pyrite-type GeN2 (Pa-3) (-2% uniaxial strain along [111]) was studied in DFT (r2SCAN), where its mean atomic volume equals 8.4 Å³/atom.
Se2 W1 (No. 187) (at 8 GPa) was studied in r2SCAN+rVV10, where its a equals 3.220 Å, its unit-cell parameter c equals 6.662 Å, its ρ_calc equals 9.488 g/cc, its mean NN distance equals 2.506 Å and its minimum distance from W to any other atom equals 2.506 Å. When Se2 W1 (hexagonal, P63/mmc) at ambient pressure is measured, the density is 9 g/cm³.
Within MS0, Pb1 S1 Se1 Sn1 (No. 59) is found to have a mean atomic volume of 27.1 Å³/atom.
Within PBEsol+SOC, Cl3 Co1 Li1 (No. 36) (spins alternating (001) planes) is found to have a total magnetic moment per atom of 0.00 μ_B/atom.
B19 MoRh (Pmma) (+1.2% uniaxial strain along [100]) was studied in DFT (r2SCAN), where its DOS within ~0.2 eV of E_F equals 0.762 states/eV per atom, its avg. Fermi velocity v_F equals 5.333 10⁵ m/s, its strain energy equals 2.966 meV per atom and its uniaxial stress σ (positive in tension) equals 5.239 GPa.
Within r2SCAN+D3(BJ), C18H4Cl4As4S4 (P-1) is found to have an a of 7.149 Å, a b-axis length of 8.570 Å, a unit-cell parameter c of 9.898 Å, a ρ_calc of 2.424 g/cc, a mean NN distance of 1.455 Å and a smallest first-neighbour distance of hydrogen of 1.082 Å.
Within hybrid DFT (HSE06), YbCo2Ga2 (I4/mmm) (-2% biaxial strain in the (001) plane) is found to have a DOS within ~0.2 eV of E_F of 0.574 states/eV per atom.
Within r2SCAN+D3(BJ), C4H5N3O2 (P1) (at 6 GPa) (remark: doubtful) is found to have an electron effective mass m* of 2.14 m0.
Within rVV10, Hg2 S1 Sn1 Te2 (No. 156) is found to have a calculated band gap of 0.00 eV.
Al1 B4 N5 (No. 82) (-1.5% uniaxial strain along [001]) was studied in TASK (remark: doubtful), where its electron effective mass m* equals 0.44 m0.
BaSrRhSi (R3m) was studied in PET-OMat-S (machine-learned potential), where its mean atomic volume equals 33.7 Å³/atom.
Ag2 Al1 Cu1 S4 (No. 82) was studied in DFT-PBEsol, where its DOS within ~0.2 eV of E_F equals 0.754 states/eV per atom.
3R-LaCuO2 (+1.5% biaxial strain in the (11-20) plane) was studied in vdW-DF, where its electron effective mass m* equals 0.79 m0.
Within PBEsol+SOC, Cu1 Ir4 (No. 87) is found to have a DOS within ~0.2 eV of E_F of 0.938 states/eV per atom.
GaAl2P3 (P3m1) (-0.8% uniaxial strain along [0001]) was studied in hybrid DFT (HSE06), where its calculated band gap equals 2.28 eV.
Ba1 Cs2 Pb2 Te4 (No. 12) was studied in MACE-MPA-0+D3(BJ) (machine-learned potential), where its frequency of the lowest Γ-point optical mode (negative values denote imaginary frequencies) equals 24.52 cm-1.
Within WC, Ag7 Au1 (No. 12) is found to have a calculated band gap of 0.00 eV.
Within hybrid DFT (HSE06), Al2 La1 Y1 (No. 38) is found to have a calculated band gap of 0.00 eV.
Within rVV10, Co1 Fe2 Ge1 (No. 123) is found to have a heat of formation of -0.03 eV per atom.
Within hybrid DFT (HSE06), La1 Na1 O8 S1 Se1 (No. 156) is found to have a calculated minimum direct energy gap of 6.004 eV.
Br1 F2 Rb1 (No. 166) was studied in AM05, where its electron effective mass m* equals 1.14 m0.
Na2 P1 Se4 Tl1 (No. 121) was studied in SevenNet-l3i5 (machine-learned potential) (remark: without LO-TO splitting), where its top zone-centre optical mode equals 386 cm-1.
Within DFT-PBEsol, Cu2 Fe2 O5 S2 Sr3 (No. 139) (-2% biaxial strain in the (001) plane) is found to have a total magnetic moment per atom of 0.50 μ_B/atom.
Within HISS, InScN2 (P-3m1) is found to have a calculated minimum direct energy gap of 2.754 eV and a direction-averaged hole mass m_h (harmonic mean) of 0.911 m0.